Computed values

Crystal; Case; Theory; Remark; ΔEB(O 1s, initial state) with respect to the pristine-film O average [eV]; Initial-state ΔBE(O 1s) vs. the same atom without the defect [eV]
amorphous InGaZnO4 (cooled at 270 K/ps); "O atom (bonded to 2 Ga and 1 Zn; 3.30 Å from the defect) at an O vacancy (charge +2; the missing O was bonded to 1 Ga and 2 Zn; nearest metals Ga at 2.0 Å, Ga at 3.0 Å, Zn at 3.0 Å, Zn at 3.0 Å and Ga at 3.1 Å)"; r2SCAN; "not checked against measurements; a learned potential made the glass; includes a lasting rearrangement of the glass; without the cell's charged background, about 0.2 eV higher per unit of positive charge; with the core hole its sign may differ"; -0.44; 0.28